Calculated properties

Task: estimate the r²SCAN+rVV10 result for rubidium sodium lead oxide (RbNaPbO3) (#15).
Answer: energy of formation -1.44 eV/atom

Task: estimate the r²SCAN+rVV10 result for CsSnBrCl2 (P4/mbm).
Answer: energy of formation -1.59 eV/atom

Q: What does vdW-DF3-opt2 give for ThTeSeI2 (#12)?
A: The energy of formation is -1.07 eV/atom.

Task: estimate the r²SCAN result for Pt4Cu4Zn (I4/mmm).
Answer: energy of formation -0.18 eV/atom

Task: estimate the r²SCAN result for 2H-NbSe2 (P63/mmc).
Answer: energy of formation -1.01 eV/atom

Task: estimate the r²SCAN result for sodium lutetium fluoride (Na3LuF6) (#2).
Answer: energy of formation -3.51 eV/atom

Task: estimate the r²SCAN result for titanium aluminum nitride (Ti3AlN) (#221).
Answer: energy of formation -1.03 eV/atom

Q: What does r²SCAN+rVV10 give for Be2SiO4 (R-3)?
A: The energy of formation is -3.06 eV/atom.
In the lab, it shows a formation enthalpy of -2149.3 kJ/mol (298.15 K).